compound; symmetry; method; E_form [eV per atom]
ScTiN (scandium titanium nitride); #156; r²SCAN; -1.36